BaFe2O3(OH)2·9H2O (P-1) by HSE06+D3 → calculated minimum direct band gap 4.64 eV, crystal density 2.45 g/cm^3, energy relative to the most stable decomposition products 32 meV atom⁻¹
N4 Ni1 Th4 (I4/mmm), compare: mixture by RPBE against the same mixture relaxed again → RPBE reaction energy for formation from the competing phases 28 meV atom⁻¹